Er3Cu3Sb4 in I-43d by r²SCAN shifted to the HSE06 gap => linear absorption coefficient (direct transitions, 589 nm) 56 per μm, photovoltaic efficiency limit of a 0.5 μm film from direct optical transitions 18.6 %
AcNa3O3 in Pm-3m, #221 by r²SCAN shifted to the HSE06 gap => linear absorption coefficient (direct transitions, 589 nm) 1.6 per μm, photovoltaic efficiency limit of a 0.5 μm film from direct optical transitions 21.9 %
RuKCs2F6 in Fm-3m, #225 by r²SCAN shifted to the HSE06 gap => linear absorption coefficient (direct transitions, 589 nm) 0.00 per μm, photovoltaic efficiency limit of a 0.5 μm film from direct optical transitions 0.0 %
NiGaCr4S8 in F-43m by r²SCAN shifted to the HSE06 gap => linear absorption coefficient (direct transitions, 589 nm) 21 per μm, photovoltaic efficiency limit of a 0.5 μm film from direct optical transitions 29.3 %
UCs2I6 in Fm-3m, #225 by r²SCAN+U shifted to the HSE06 gap => linear absorption coefficient (direct transitions, 589 nm) 0.00 per μm, photovoltaic efficiency limit of a 0.5 μm film from direct optical transitions 9.4 %
AlOsNbMg in F-43m, #216 by r²SCAN shifted to the HSE06 gap => linear absorption coefficient (direct transitions, 589 nm) 79 per μm, photovoltaic efficiency limit of a 0.5 μm film from direct optical transitions 11.0 %
Rb2NiMnBr6 in Fm-3m by r²SCAN+U+rVV10 shifted to the HSE06 gap => linear absorption coefficient (direct transitions, 589 nm) 0.00 per μm, photovoltaic efficiency limit of a 0.5 μm film from direct optical transitions 3.3 %
Sc2CaSe4 in Fd-3m, #227 by r²SCAN+rVV10 shifted to the HSE06 gap => linear absorption coefficient (direct transitions, 589 nm) 0.00 per μm, photovoltaic efficiency limit of a 0.5 μm film from direct optical transitions 7.8 %
EuNaFr2Br6 in Fm-3m, #225 by r²SCAN+rVV10 shifted to the HSE06 gap => linear absorption coefficient (direct transitions, 589 nm) 7.5 per μm, photovoltaic efficiency limit of a 0.5 μm film from direct optical transitions 28.4 %
half-Heusler BiPdCe by r²SCAN+rVV10 shifted to the HSE06 gap => linear absorption coefficient (direct transitions, 589 nm) 33 per μm, photovoltaic efficiency limit of a 0.5 μm film from direct optical transitions 9.9 %
PaHgF6 in Fm-3m, #225 by r²SCAN shifted to the HSE06 gap => linear absorption coefficient (direct transitions, 589 nm) 0.00 per μm, photovoltaic efficiency limit of a 0.5 μm film from direct optical transitions 0.0 %
VCdTl2F6 in Fm-3m, #225 by r²SCAN+U shifted to the HSE06 gap => linear absorption coefficient (direct transitions, 589 nm) 0.15 per μm, photovoltaic efficiency limit of a 0.5 μm film from direct optical transitions 6.1 %
SnBa3S4 in Pm-3m, #221 by r²SCAN shifted to the HSE06 gap + SOC => linear absorption coefficient (direct transitions, 589 nm) 17 per μm, photovoltaic efficiency limit of a 0.5 μm film from direct optical transitions 27.6 %
CuCo4GaSe8 in F-43m by r²SCAN shifted to the HSE06 gap => linear absorption coefficient (direct transitions, 589 nm) 34 per μm, photovoltaic efficiency limit of a 0.5 μm film from direct optical transitions 16.0 %
HgCd7Te8 in F-43m by r²SCAN shifted to the HSE06 gap + SOC => linear absorption coefficient (direct transitions, 589 nm) 6.8 per μm, photovoltaic efficiency limit of a 0.5 μm film from direct optical transitions 28.9 %
FeCuK2Cl6 in Fm-3m, #225 by r²SCAN+U shifted to the HSE06 gap => linear absorption coefficient (direct transitions, 589 nm) 67 per μm, photovoltaic efficiency limit of a 0.5 μm film from direct optical transitions 19.7 %
half-Heusler PbPdZr by r²SCAN shifted to the HSE06 gap + SOC => linear absorption coefficient (direct transitions, 589 nm) 45 per μm, photovoltaic efficiency limit of a 0.5 μm film from direct optical transitions 8.9 %
TiAg3RbSe4 in P-43m, #215 by r²SCAN+rVV10 shifted to the HSE06 gap => linear absorption coefficient (direct transitions, 589 nm) 0.00 per μm, photovoltaic efficiency limit of a 0.5 μm film from direct optical transitions 4.5 %
PbTe2 in Pa-3, #205 by r²SCAN+rVV10 shifted to the HSE06 gap => linear absorption coefficient (direct transitions, 589 nm) 22 per μm, photovoltaic efficiency limit of a 0.5 μm film from direct optical transitions 13.0 %
AlAuHf in F-43m, #216 by r²SCAN shifted to the HSE06 gap => linear absorption coefficient (direct transitions, 589 nm) 29 per μm, photovoltaic efficiency limit of a 0.5 μm film from direct optical transitions 25.3 %
Al8SbAs7 in F-43m, #216 by r²SCAN shifted to the HSE06 gap => linear absorption coefficient (direct transitions, 589 nm) 0.23 per μm, photovoltaic efficiency limit of a 0.5 μm film from direct optical transitions 11.3 %
La6Sb4O12Te3 in Fd-3m by r²SCAN shifted to the HSE06 gap => linear absorption coefficient (direct transitions, 589 nm) 3.9 per μm, photovoltaic efficiency limit of a 0.5 μm film from direct optical transitions 18.1 %
NiRb2Cl6 in Fm-3m, #225 by r²SCAN+U+rVV10 shifted to the HSE06 gap => linear absorption coefficient (direct transitions, 589 nm) 0.15 per μm, photovoltaic efficiency limit of a 0.5 μm film from direct optical transitions 12.8 %
Mg3CdPo4 in P-43m by r²SCAN shifted to the HSE06 gap + SOC => linear absorption coefficient (direct transitions, 589 nm) 8.5 per μm, photovoltaic efficiency limit of a 0.5 μm film from direct optical transitions 21.7 %
SrBaSi in F-43m, #216 by r²SCAN shifted to the HSE06 gap => linear absorption coefficient (direct transitions, 589 nm) 25 per μm, photovoltaic efficiency limit of a 0.5 μm film from direct optical transitions 16.8 %
Rh5ZnS8 in F-43m, #216 by r²SCAN shifted to the HSE06 gap => linear absorption coefficient (direct transitions, 589 nm) 34 per μm, photovoltaic efficiency limit of a 0.5 μm film from direct optical transitions 18.9 %
ZnLiSb in F-43m, #216 by r²SCAN shifted to the HSE06 gap => linear absorption coefficient (direct transitions, 589 nm) 7.9 per μm, photovoltaic efficiency limit of a 0.5 μm film from direct optical transitions 24.8 %
MnFr2Cl6 in Fm-3m, #225 by r²SCAN+U+rVV10 shifted to the HSE06 gap => linear absorption coefficient (direct transitions, 589 nm) 0.00 per μm, photovoltaic efficiency limit of a 0.5 μm film from direct optical transitions 11.2 %
SnPb3Te4 in Pm-3m, #221 by r²SCAN+rVV10 shifted to the HSE06 gap => linear absorption coefficient (direct transitions, 589 nm) 89 per μm, photovoltaic efficiency limit of a 0.5 μm film from direct optical transitions 6.8 %
RaF4 in R-3m by r²SCAN shifted to the HSE06 gap => linear absorption coefficient (direct transitions, 589 nm) 0.00 per μm, photovoltaic efficiency limit of a 0.5 μm film from direct optical transitions 4.6 %
RuBi12O20 in I23, #197 by r²SCAN shifted to the HSE06 gap => linear absorption coefficient (direct transitions, 589 nm) 0.95 per μm, photovoltaic efficiency limit of a 0.5 μm film from direct optical transitions 19.8 %
vacancy-ordered double perovskite Rb2SnBr6 in Fm-3m by r²SCAN+rVV10 shifted to the HSE06 gap => linear absorption coefficient (direct transitions, 589 nm) 0.00 per μm, photovoltaic efficiency limit of a 0.5 μm film from direct optical transitions 6.0 %